First-principles data

With r2SCAN on HSE06 geometries, we obtain for In replacing Hf next to an interstitial H atom (In_Hf–H_i) in m-HfO2 (charge +1, spin 1/2, about C1 symmetry, nucleus: O with 2 Hf at 2.07 to 2.11 Å and 1 O at 2.32 Å, with the most spin) a quadrupole coupling eQVzz/h of ¹⁷O of -10.2 MHz and a net spin on the atom (in its Voronoi cell) of 0.566 electrons.
Calculations on Cl replacing O next to an O vacancy (ClO–VO) in monoclinic ZrO2 (charge +2, spin 1/2, on the O site with 3 Zr at a mean 2.09 Å and the O site with 3 Zr at a mean 2.09 Å, about C1 symmetry, nucleus: O with 4 Zr at 2.09 to 2.27 Å, 2.09 Å from the atom with the most spin) with r2SCAN on HSE06 geometries yield a quadrupole coupling eQVzz/h of ¹⁷O of -0.76 MHz and a net spin on the atom (in its Voronoi cell) of 0.011 electrons.
Calculations on P replacing Si next to P replacing Si (PSi–PSi) in zircon-type ZrSiO4 (charge +1, spin 1/2, about Cs symmetry, nucleus: O with 1 Si at 1.61 Å and 2 Zr at 2.18 to 2.21 Å, 2.18 Å from the atom with the most spin) with PBEsol on HSE06 geometries (remark: this charge is never the stable one; the sign means little, as η is near 1) yield a quadrupole coupling eQVzz/h of ¹⁷O of 2.43 MHz.
With r2SCAN on HSE06 geometries, we obtain for F on O's site next to F on O's site in θ-Al2O3 (C2/m) (charge -1, spin 1/2, on the O site with 3 Al at a mean 1.83 Å and the O site with 3 Al at a mean 1.79 Å, about C1 symmetry, nucleus: O with 4 Al at 1.79 to 2.04 Å, 3.08 Å from the atom with the most spin) a quadrupole coupling eQVzz/h of ¹⁷O of -1.22 MHz and a net spin on the atom (in its Voronoi cell) of 0.048 electrons.
Calculations on Na replacing Mg next to an O vacancy (NaMg–VO) in MgO (#225) (charge 0, spin 1/2, about C4v symmetry, nucleus: O with 6 Mg at 2.09 to 2.13 Å, 2.09 Å from the atom with the most spin, mean of 4 alike) with HSE (remark: the sign means little, as η is near 1) yield a quadrupole coupling eQVzz/h of ¹⁷O of -0.48 MHz and a field-gradient asymmetry η of 0.91.
Calculations on P replacing Si next to a Hf vacancy (PSi–VHf) in zircon-type HfSiO4 (charge 0, spin 1/2, about C1 symmetry, nucleus: O with 1 Si at 1.61 Å and 2 Hf at 2.12 to 2.28 Å, 2.75 Å from the atom with the most spin) with r2SCAN on HSE06 geometries (remark: this charge is never the stable one) yield a quadrupole coupling eQVzz/h of ¹⁷O of -2.57 MHz and a net spin on the atom (in its Voronoi cell) of 0.028 electrons.
With r2SCAN on HSE06 geometries, we obtain for Mg replacing Hf next to an interstitial H atom (Mg_Hf–H_i) in HfZrO4 (#7) (polar orthorhombic phase, Hf and Zr in alternate (001) planes, charge 0, spin 1/2, about C1 symmetry, nucleus: O with 1 Hf at 2.00 Å, 1 Zr at 2.10 Å and 1 Mg at 2.13 Å, 2.65 Å from the atom with the most spin) (remark: this charge is never the stable one) a quadrupole coupling eQVzz/h of ¹⁷O of -0.85 MHz and a net spin on the atom (in its Voronoi cell) of 0.070 electrons.
Calculations on Ca replacing Ga next to a Ga interstitial (Ca_Ga–Ga_i) in monoclinic Ga2O3 (charge +1, spin 1/2, on the Ga site with 6 O at a mean 2.00 Å, about C1 symmetry, nucleus: O with 4 Ga at 1.89 to 2.11 Å, 1.89 Å from the atom with the most spin) with r2SCAN on HSE06 geometries (remark: this charge is never the stable one) yield a quadrupole coupling eQVzz/h of ¹⁷O of 1.82 MHz and a net spin on the atom (in its Voronoi cell) of 0.064 electrons.
Calculations on Ag on Zn's site next to Sn on Zn's site in wurtzite ZnO (P63mc) (charge +2, spin 1/2, about C1 symmetry, nucleus: O with 3 Zn at 1.98 Å and 1 Ag at 2.15 Å, 2.15 Å from the atom with the most spin) with r2SCAN on HSE06 geometries yield a quadrupole coupling eQVzz/h of ¹⁷O of -3.35 MHz and a net spin on the atom (in its Voronoi cell) of 0.205 electrons.
With HSE, we obtain for Mg replacing Si next to an interstitial Cu atom (Mg_Si–Cu_i) in α-quartz SiO2 (#154) (charge +2, spin 3/2, about C1 symmetry, nucleus: O with 1 Si at 1.62 Å, 1 Mg at 1.91 Å and 1 Cu at 1.92 Å, 3.24 Å from the atom with the most spin) (remark: the sign means little, as η is near 1) a quadrupole coupling eQVzz/h of ¹⁷O of -4.07 MHz and a field-gradient asymmetry η of 0.98.
Calculations on Bi replacing Y (BiY) in cubic Y2O3 (#206) (charge -1, spin 1/2, on the Y site with 6 O at a mean 2.28 Å, about C3 symmetry, nucleus: O with 4 Y at 2.25 to 2.31 Å, 3.96 Å from the atom with the most spin, mean of 3 alike) with r2SCAN on HSE06 geometries (remark: this charge is never the stable one) yield a quadrupole coupling eQVzz/h of ¹⁷O of -0.83 MHz and a net spin on the atom (in its Voronoi cell) of 0.033 electrons.
With r2SCAN on HSE06 geometries, we obtain for vanadium (V, which isn't a vacancy) on Ge's site in rutile GeO2 (P42/mnm) (charge -1, spin 1, about D2h symmetry, nucleus: O with 2 Ge at 1.84 to 1.85 Å and 1 V at 1.97 Å, 1.97 Å from the atom with the most spin, mean of 4 alike) (remark: the sign means little, as η is near 1) a quadrupole coupling eQVzz/h of ¹⁷O of -6.08 MHz.
Calculations on Mg replacing Ti next to an O vacancy (MgTi–VO) in rutile TiO2 (#136) (charge -1, spin 1/2, about C1 symmetry, nucleus: O with 3 Ti at 1.88 to 2.04 Å, 2.04 Å from the atom with the most spin, mean of 2 alike) with r2SCAN on HSE06 geometries (remark: the sign means little, as η is near 1) yield a quadrupole coupling eQVzz/h of ¹⁷O of 1.13 MHz.
Calculations on O on N's site next to Zr on Al's site in wurtzite AlN (P63mc) (charge -1, spin 1/2, about Cs symmetry, nucleus: O with 3 Al at 1.78 to 1.96 Å and 1 Zr at 2.11 Å, part of the defect, 2.11 Å from the atom with the most spin) with PBEsol on HSE06 geometries (remark: the sign means little, as η is near 1) yield a quadrupole coupling eQVzz/h of ¹⁷O of -2.34 MHz.